Fe2Ni7 (P-62m) by DFT (r2SCAN) → volume 10.9 Å³ per atom